Simulation summary

compound & method & calculated widest gap near the Fermi level [eV] & calculated gap between filled and empty levels [eV] & lab value \\
\hline
α-lead(IV) oxide & M06-SX & 0.558 & 0.558 & PbO2 (β, P42/mnm): optical gap = 1.7 eV \\